{"formula": "IrMn3Ti4", "sg": "Pmmm", "xc": "DFT (PBEsol)", "net magnetic moment [μB/atom]": 0.1}